DFT results

| formula | case | functional | remark | min. Ta-N bond distance [Å] | maximum Ta–N bond length [Å] | Ta–C bond length to the adsorbate [Å] |
|---|---|---|---|---|---|---|
| uncovered, distorted (100) face of TaN in its cubic phase | surface Ta atom (bonded to 5 N, and to C of the adsorbate; 0.6 Å below the adsorbate-free surface's top heavy atom) beside intact adsorbed Pt(MeCp)Me3, at a coverage of 0.65/nm² | r2SCAN+rVV10 | the thin slab distorts; the surface is metastable, as it has a lower form; partly dissociated, with a bond stretched by over 18% | 2.17 | 2.29 | 2.32 |